1. amorphous InGaZnO4 of low density (5.24 g/cm³), O atom (bonded to 1 In, 1 Ga and 1 Zn; 3.88 Å from the defect) at an O vacancy (charge +2; the missing O was bonded to 1 In and 2 Ga; nearest metals Ga at 1.9 Å, Ga at 2.2 Å, In at 2.7 Å, Ga at 3.2 Å and Zn at 3.5 Å): DFT-r2SCAN (remark: such values missed their lab check; a learned potential made the glass) quadrupole coupling C_Q of ¹⁷O 4.89 MHz, field-gradient asymmetry η 0.48